Computed values

[HSE] In8P3Sb5 (C222) (remark: doubtful: it includes the strain energy of another functional's geometry): E_f = 0.09 eV atom⁻¹
[r²SCAN] Cd2Mn2SeTe3 (P3m1): net spin moment = 1.25 μB per atom
[GGA-PBEsol] Y2Pt2In intermetallic (P4/mbm): E_f = -1.08 eV atom⁻¹
[GGA-PBEsol] Ta4VW intermetallic (Pmma): volume per atom = 16.6 Å³ per atom